Calculated properties

Zr4CdGa [I422] / DFT (r2SCAN) / lowest zone-centre optic mode frequency (negative when imaginary): 92.16 cm-1
GaAlPSb [Pmm2] / PET-OMAD-S (machine-learned potential) / Voigt–Reuss–Hill shear modulus: 33.86 GPa / VRH-averaged elastic modulus E: 86.20 GPa / Voigt-Reuss-Hill Poisson ratio ν_VRH: 0.273 / HV (empirical estimate): 5.113 GPa / polycrystalline longitudinal elastic wave velocity vl: 5.037 km s⁻¹ / S-wave velocity of the polycrystalline material: 2.815 km s⁻¹
Cu2SnS2Se [Imm2] / PET-OMAD-S (machine-learned potential) / incompressibility: 70 GPa
In3Ga2Al2P7 [I-4m2], using the In3Ga2Al2As7 cell parameters / hybrid DFT (HSE06) / calculated band gap Eg: 1.45 eV